| Formula | Space group | Functional | Remark | Result |
|---|---|---|---|---|
| UB3H12 | Fm-3c | r²SCAN | - | energy above the hull (EAH) 0.0 meV/atom; cohesive energy of the solid 3.51 eV atom⁻¹; calculated density 2.56 g cm⁻³; ΔE_f with SOC -0.249 eV atom⁻¹ |
| TlIBr | I4/mmm | r2SCAN+rVV10 | - | bulk modulus B_0 15 GPa |
| Ti6MnS12 | C2/m | r²SCAN | - | minimum titanium–sulfur bond distance d_min 2.39 angstrom; minimum manganese–sulfur bond distance d_min 2.52 angstrom |
| GaPdTlF6 | P312 | r²SCAN | - | energy above the hull (EAH) 35 meV/atom; cohesive energy of the solid 3.78 eV atom⁻¹; calculated density 5.32 g cm⁻³; ΔE_f with SOC -2.170 eV atom⁻¹ |
| Sr2CaAsCl3 | P4/mmm | r2SCAN+rVV10 shifted to the HSE06 gap | - | ordinary refractive index at 589 nm 2.16; refractive index n in the crystallographic c direction at λ = 589 nm 2.24 |
| hexagonal Mn5Si3 | P63/mcm | r²SCAN | - | per-atom electron population of the occupied Mn(3d) states 5.9; band center ε_3d − E_F of occupied Mn states -2.50 eV; per-atom electron population of the occupied Si(3p) states 3.2; band center ε_3p − E_F of occupied Si states -4.32 eV |
| Sn3Gd5O | P63/mcm | r²SCAN | - | tin electric field gradient (V_zz) 13.9 ×10²¹ V/m²; tin electric field gradient (EFG) asymmetry parameter 0.28; oxygen electric field gradient (V_zz) 0.62 ×10²¹ V/m²; oxygen electric field gradient (EFG) asymmetry parameter 0.22; O quadrupolar coupling constant C_Q (absolute value) 0.384 MHz; position of the highest-frequency peak in the oxygen NQR spectrum 0.114 MHz |
| Eu2RbCsSb2 | P4mm | r2SCAN+rVV10 | - | saturation magnetisation μ_0M_s 0.62 T |
| ZnPdCa2 | P4/mmm | r²SCAN | - | imaginary part of the dielectric constant due to interband transitions at 3 eV 5.9; imaginary part of the dielectric constant due to interband transitions at 5 eV 4.6 |
| La2BiCuSe5 | Cmc21 | r2SCAN+rVV10 shifted to the HSE06 gap | - | calculated absorption onset relative to the band gap 0.40 eV; photon energy at which the direct absorption coefficient reaches 10 μm⁻¹ 1.98 eV; direct absorption coefficient at 589 nm 13 per μm; ideal solar cell efficiency for a 0.5 μm thick absorber with direct absorption only 23.4 % |
| Sn4Cu4Ce3 | Immm | r²SCAN | - | per-atom electron population of the occupied Sn(5s) states 1.4; band center ε_5s − E_F of occupied Sn states -7.49 eV; per-atom electron population of the occupied Sn(5p) states 3.1; band center ε_5p − E_F of occupied Sn states -2.30 eV |
| Sn6Mn6Tm | P6/mmm | r²SCAN | - | ΔE_f -0.18 eV atom⁻¹ |
| IrNi | P4/mmm | r²SCAN | - | cell volume per atom 12.5 Å³/atom |
| HfCu6Al | Pmm2 | r²SCAN | - | plasma frequency ω_p 4.06 eV; root-mean-square Fermi velocity 4.70 ×10⁵ m/s; resistivity–mean free path product (ρλ) 15.5 ×10⁻¹⁶ Ω m²; ħω_p,min 3.59 eV; plasma frequency along the direction where it is highest 4.30 eV; best-axis ρλ 13.5 ×10⁻¹⁶ Ω m² |
| FePd3Sb8 | R-3 | r²SCAN | - | Fe-site μ_spin magnitude (incl. SOC) 2.38 μB |
| Ag3Cu2PuO6 | C2/m | r2SCAN shifted to the HSE06 gap | - | calculated absorption onset relative to the band gap 0.02 eV; photon energy at which the direct absorption coefficient reaches 10 μm⁻¹ 2.89 eV; direct absorption coefficient at 589 nm 0.00 per μm; ideal solar cell efficiency for a 0.5 μm thick absorber with direct absorption only 15.7 % |
| PbCuHo | P63/mmc | r²SCAN | 4f levels left out | calculated band gap 0.00 eV |
| Ni2Y8S | C2/m | r²SCAN | - | bulk modulus B_0 52 GPa |
| Ca2CrVO6 | P21/c | r2SCAN+U | - | C46 3.5 GPa |
| MnK2S2 | Ibam | r2SCAN+rVV10 | - | potassium electric field gradient (V_zz) -1.32 ×10²¹ V/m²; potassium electric field gradient (EFG) asymmetry parameter 0.12; K quadrupolar coupling constant C_Q (absolute value) 1.92 MHz; position of the highest-frequency peak in the potassium NQR spectrum 0.964 MHz; manganese electric field gradient (V_zz) -1.80 ×10²¹ V/m²; manganese electric field gradient (EFG) asymmetry parameter 0.33 |
| HfTiNi4 | F-43m | r²SCAN | - | per-atom electron population of the occupied Hf(5d) states 3.2; band center ε_5d − E_F of occupied Hf states -2.90 eV; per-atom electron population of the occupied Ti(3d) states 2.8; band center ε_3d − E_F of occupied Ti states -2.23 eV; per-atom electron population of the occupied Ni(3d) states 8.8; band center ε_3d − E_F of occupied Ni states -2.42 eV |
| Sc2Ni | P-62m | r²SCAN | - | minimum scandium–nickel bond distance d_min 2.46 angstrom |
| YBO3 | R-3c | r²SCAN | - | mean Y Bader volume 12.5 Å^3; mean B Bader volume 1.6 Å^3; mean O Bader volume 15.1 Å^3 |
| ordered Mg3In1.5Al0.5 | P-3m1 | r²SCAN | - | mean Mg Bader volume 13.7 Å^3; mean In Bader volume 36.0 Å^3; mean Al Bader volume 35.3 Å^3 |
| CsTl3(SeO3)2 | P-3 | r²SCAN | - | C15 -1.7 GPa |
| K2Mn3V2O8(OH)2 | C2/m | r2SCAN+U | - | average QTAIM charge of K 0.86 e; average QTAIM charge of Mn 1.58 e; average QTAIM charge of V 2.25 e; average QTAIM charge of O -1.22 e; average QTAIM charge of H 0.61 e |
| Cu6PdGe2 | Immm | r²SCAN | - | real dielectric function ε_1(633 nm) -10; imaginary permittivity ε″ at 633 nm 15 |
| AgB3O5 | Pna21 | r²SCAN | - | density of states effective mass for electrons 0.92 m_0; electron effective density of states (Nc) at room temperature 2.2e+19 cm^-3; energy separation to the next conduction band 0.28 eV; hole eff. mass 11 m_0; density of states effective mass of holes 17 m_0; VB effective density of states at room temperature 1.7e+21 cm^-3 |
| marcasite-type OsAs2 | - | r²SCAN | - | energy separation ΔE to the next valence band 0.00 eV |
| Cs2CmNb2O7 | Cmcm | r²SCAN | - | total magnetic moment 0.00 μB per formula unit |
| In7Ba | P4/mmm | r²SCAN | - | per-atom electron population of the occupied Ba(5p) states 6.0; band center ε_5p − E_F of occupied Ba states -14.57 eV; per-atom electron population of the occupied In(5s) states 1.1; band center ε_5s − E_F of occupied In states -5.63 eV; per-atom electron population of the occupied In(5p) states 2.1; band center ε_5p − E_F of occupied In states -3.14 eV |
| Zr5BSb3 | P63/mcm | r²SCAN | - | cell volume per atom 20.1 Å³/atom |